Simulation summary

Q: What does r²SCAN give for a N-for-C substitution (N$_{C}$) in Y$_2$CS (R-3m, #166) (site fraction 1/7)?
A: The cell length a is 3.705 Å, the unit-cell parameter c is 18.99 Å, the avg. dopant–NN distance (6 neighbors) is 2.524 Å and the volumetric strain based on volume per atom is -1.170 %.

Q: What does N12 give for a neutral missing N atom (v$_{N}$) in ZnLaAsN (P6$_3$mc, #186) (32-atom cell, chemical potentials of the pure elements) (remark: doubtful: it includes the strain energy of another functional's geometry)?
A: The formation energy is -1.38 eV.

Q: What does HSE06 give for LiPoO$_2$Br (P2$_1$/m, #11)?
A: The theoretical band gap is 4.32 eV.

Task: estimate the r2SCAN+rVV10 result for the SrLiAs (010) surface (Pnma, #62) (9.0 Å thick film).
Answer: electron affinity 1.90 eV